DFT results

* adsorbate-free Al(111) surface, ordered monolayer of the carboxylic acid C7H5F9O2 (R-COOH → RCOO* + ½ H2, R = 1H,1H,2H,2H-perfluorohexyl), 2.42 molecules per nm², 1 per cell: optB88-vdW on rev-vdW-DF2 geometries (remark: not checked against measurements; a thicker slab binds a little more weakly) SAM formation energy per molecule vs the unfunctionalized surface and gas-phase precursor (negative if exothermic) -2.54 eV
* clean GaN(10-10), ordered monolayer of the carboxylic acid C11H5F17O2 (R-COOH → RCOO* + H*, R = 1H,1H,2H,2H-perfluorodecyl, H* on a surface anion), 2.03 molecules per nm², 1 per cell: optB88-vdW on rev-vdW-DF2 geometries (remark: not checked against measurements) SAM formation energy per molecule vs the unfunctionalized surface and gas-phase precursor (negative if exothermic) -4.66 eV
* adsorbate-free Co(0001) surface, ordered monolayer of the phosphonic acid C6H6F9O3P (R-PO(OH)2 → RPO3H* + ½ H2, R = 1H,1H,2H,2H-perfluorohexyl), 2.72 molecules per nm², 1 per cell: r2SCAN+rVV10 on rev-vdW-DF2 geometries (remark: not checked against measurements) SAM formation energy per molecule vs the unfunctionalized surface and gas-phase precursor (negative if exothermic) -2.10 eV, substrate work function before coating 5.10 eV
* adsorbate-free Ag(111) surface, ordered monolayer of the phosphonic acid C11H26NO3P (R-PO(OH)2 → RPO3H* + ½ H2, R = 11-aminoundecyl), 3.97 molecules per nm², 2 per cell: r2SCAN+rVV10 on rev-vdW-DF2 geometries (remark: not checked against measurements) SAM formation energy per molecule vs the unfunctionalized surface and gas-phase precursor (negative if exothermic) -2.35 eV, substrate work function before coating 4.55 eV
* hydroxylated (-111) surface of monoclinic ZrO₂, with 4.5 bridging OH per square nanometre, ordered monolayer of the aminosilane C14H16F17NSi (O-H* + R-SiMe2(NMe2) → O-SiMe2R* + HNMe2, R = 1H,1H,2H,2H-perfluorodecyl), 2.25 molecules per nm², 1 per cell: optB88-vdW on rev-vdW-DF2 geometries (remark: not checked against measurements) SAM formation energy per molecule vs the unfunctionalized surface and gas-phase precursor (negative if exothermic) -2.00 eV
* clean rutile GeO₂(110), ordered monolayer of the thiol C6H6S (R-SH → RS* + H*, R = phenyl, H* on a surface anion), 4.2 molecules per nm², 3 per cell: BEEF-vdW on rev-vdW-DF2 geometries (remark: not checked against measurements; sensitive to the slab's thickness; not every molecule is bonded to the surface; protons moved, so the layer isn't quite the equation's product) SAM formation energy per molecule vs the unfunctionalized surface and gas-phase precursor (negative if exothermic) -1.02 eV
* clean rutile TiO₂(110), ordered monolayer of the carboxylic acid C12H24O2 (R-COOH → RCOO* + H*, R = undecyl, H* on a surface anion), 3.49 molecules per nm², 2 per cell: r2SCAN+rVV10 on rev-vdW-DF2 geometries (remark: not checked against measurements; sensitive to the slab's thickness) SAM formation energy per molecule vs the unfunctionalized surface and gas-phase precursor (negative if exothermic) -2.60 eV
* β-Ga₂O₃, clean (010) surface, ordered monolayer of the sulfonic acid C4H10O3S (R-SO3H → RSO3* + H*, R = butyl, H* on a surface anion), 2.91 molecules per nm², 2 per cell: r2SCAN+rVV10 on rev-vdW-DF2 geometries (remark: not checked against measurements; the uncoated surface has a lower, rebuilt form) SAM formation energy per molecule vs the unfunctionalized surface and gas-phase precursor (negative if exothermic) -3.56 eV
* bare WC(0001), ending in W, ordered monolayer of the amine C10H6F17N (R-NH2 → RNH2*, R = 1H,1H,2H,2H-perfluorodecyl), 3.42 molecules per nm², 1 per cell: BEEF-vdW on rev-vdW-DF2 geometries (remark: not checked against measurements) SAM formation energy per molecule vs the unfunctionalized surface and gas-phase precursor (negative if exothermic) -1.89 eV, substrate work function before coating 5.10 eV
* adsorbate-free W(110) surface, ordered monolayer of the thiol C11H25NS (R-SH → RS* + ½ H2, R = 11-aminoundecyl), 4.72 molecules per nm², 1 per cell: optB88-vdW on rev-vdW-DF2 geometries (remark: not checked against measurements) SAM formation energy per molecule vs the unfunctionalized surface and gas-phase precursor (negative if exothermic) -3.61 eV
* bare tetragonal SrTiO3(001), SrO-ended, ordered monolayer of the phosphonic acid C18H39O3P (R-PO(OH)2 → RPO3H* + H*, R = octadecyl, H* on a surface anion), 4.95 molecules per nm², 3 per cell: r2SCAN+rVV10 on rev-vdW-DF2 geometries (remark: not checked against measurements) SAM formation energy per molecule vs the unfunctionalized surface and gas-phase precursor (negative if exothermic) -4.43 eV
* adsorbate-free Ni(111) surface, ordered monolayer of the phosphonic acid C6H7O3P (R-PO(OH)2 → RPO3H* + ½ H2, R = phenyl), 4.81 molecules per nm², 2 per cell: rev-vdW-DF2 (remark: not checked against measurements) SAM formation energy per molecule vs the unfunctionalized surface and gas-phase precursor (negative if exothermic) -1.69 eV, SAM formation energy per area vs the unfunctionalized surface and gas-phase precursor (favorable when negative) -8.1 eV/nm², substrate work function before coating 5.36 eV